DFT results

compound & case & method & remark & Mo 3d5/2 binding energy (referenced to the Fermi level, calibrated to one measured line) [eV] & ΔBE(Mo 3d5/2) vs. the substrate peak [eV] & Mo 3d5/2 CLS in the initial-state approximation, relative to the substrate peak [eV] & final-state term of ΔEB(Mo 3d5/2) relative to the substrate peak [eV] \\
\hline
half-monolayer (2×1) phase of O in triply coordinated sites on Mo(110) & surface Mo atom (bonded to 2 O and 10 Mo, and to O of the adsorbate; 1.1 Å below the adsorbate-free surface's top heavy atom; one of 2 alike) beside intact adsorbed MoO2Cl2, coverage 0.89 per nm² & r2SCAN ΔSCF on r2SCAN+rVV10 geometries & its lab check passed, but had no case like this; partly dissociated, with a bond stretched by over 18% & 228.38 & 0.49 & 0.56 & -0.07 \\